| Crystal | Space group | Case | Method | Remark | Result | experiment |
|---|---|---|---|---|---|---|
| O6RhScSr3 | R-3c | manganese substitutional on rhodium (MnRh), 1 in 4 | r²SCAN+rVV10 | - | net spin magnetic moment per cell 4 Bohr magnetons; maximum local spin moment 3.400 Bohr magnetons | - |
| AlCu4Ti2W | P21/m | - | r²SCAN | - | unit-cell parameter a 5.875 Å; length of lattice vector b 3.311 Å; unit cell dimension c 11.37 Å; crystallographic density D_x 8.416 g/cm^3; average nearest-neighbour interatomic distance 2.559 Å; lattice angle β of the conventional cell 90.05 deg | - |
| MgNi2Sb2Ti | I-42d | cobalt substitutional on nickel (CoNi), 1 in 8 | r²SCAN | - | unit-cell parameter a 5.958 Å; unit cell dimension c 11.90 Å; average of the 8 shortest interatomic distances from the doping site 2.560 Å; relative change in mean atomic volume -0.094 % | - |
| BaInTaO5 | C2/c | - | HSE06 | - | E_f -2.60 eV per atom | - |
| AgBa3O9Sb2 | P-3m1 | neutral silver-on-antimony antisite defect (AgSb), 45-atom cell, from the pure elements | PBEsol | doubtful: a missing or small moment may come from starting with too little spin, or none | E_form 4.74 eV | - |
| F6InTiTl | Cm | - | PBEsol | - | isotropic aggregate V_S 1.117 km s⁻¹; elastic Debye temperature θ_D 147.9 K | - |
| UMoC2 | Pnma | (001) surface, 16.5 Å film | LDA+SOC | doubtful: it includes the strain energy of another functional's geometry | surface energy γ 3.40 J/m^2 | - |
| 6R-tantalum diselenide | - | cobalt substitutional on tantalum (CoTa) (site 2 of 2), 1 in 8 | HSE06 | doubtful: it includes the strain energy of another functional's geometry | substitution energy 2.46 eV | - |
| LiSbO3 | R-3c | (11-20) surface, 7.8 Å film | HSE06 | - | theoretical bandgap 2.82 eV | - |
| alpha-Ga2O3 | R-3c | (0001) surface, 6.7 Å film | HSE06@PBE | - | theoretical bandgap 4.72 eV | bulk Ga2O3 (α, corundum, R-3c): band gap 5.1 eV |
| Mg2Ni2Sc3 | Cmmm | - | PET-OMat-S (machine-learned potential) | - | lowest zone-centre optic mode frequency (negative when imaginary) 84.88 1/cm | - |
| full-Heusler AlCo2Mn | - | copper substitutional on cobalt (CuCo), 6.25% Cu | LDA | - | average DOS within approximately ±0.4 eV of the Fermi level 0.690 states/eV per atom; spin polarisation of the electronic states near the Fermi level 53.28 %; net spin magnetic moment per cell 32.87 Bohr magnetons; maximum local spin moment 2.582 Bohr magnetons | - |
| ordered Cd0.25Zn0.75O | P21 | neutral missing cadmium atom (VCd), 32-atom cell, from the pure elements | r²SCAN+rVV10 | - | E_form 4.80 eV | - |
| Ag4Zn3 | I4/mmm | neutral Zn vacancy (next to 8 Ag and 4 Zn), 35-atom cell | HSE06 | - | average DOS within approximately ±0.4 eV of the Fermi level 0.236 states/eV per atom | - |
| RbK2H2F | I4/mmm | (110) surface, 8.4 Å film | PBEsol | - | conduction band minimum below the vacuum level 0.69 eV | - |
| LaAg5F8 | I-4m2 | Hg substituting for Ag (site 2 of 2), 10% Hg | HSE06 | - | theoretical max. energy gap near E_F 1.673 eV; theoretical highest occupied to lowest unoccupied eigenvalue gap 0.000 eV | - |
| S4Se4Sn3Zr | Cm | aluminum substitutional on tin (AlSn) (next to 2 S and 4 Se), 1 in 6 | N12 | - | substitution energy -0.44 eV | - |
| O4SnZr | I41/a | - | PBEsol | doubtful: the cell and its end members may not have kept one structure | enthalpy of mixing ΔH_mix from the P42/nmc end members ZrO2 and SnO2 -15.72 meV/atom | - |
| HfSe3Tl2 (010) surface | P21/m | 4.0 Å film | HSE06 | - | surface energy γ 0.21 J/m^2 | - |
| AlCu2GaZn | Fmm2 | - | PBEsol | - | E_f -0.12 eV per atom | - |
| Pt4ZnAl3 | I4/mmm | (100) surface, 10.0 Å film | vdW-DF3-opt1 | - | theoretical bandgap 0.00 eV | - |
| NbWMo2 | F-43m | (110) surface, 9.0 Å film | r²SCAN | - | average nearest-neighbour interatomic distance 2.675 Å; separation of the film's two opposite outermost atomic planes 6.783 Å; shortest interatomic distance d_min 2.652 Å | - |
| BaZnIn4 | Cmcm | (110) surface, 9.0 Å film | r²SCAN | - | surface energy γ 0.53 J/m^2 | - |
| MoW6 | Fmmm | - | r²SCAN+SOC | - | average DOS within approximately ±0.2 eV of the Fermi level 0.401 states/eV per atom | - |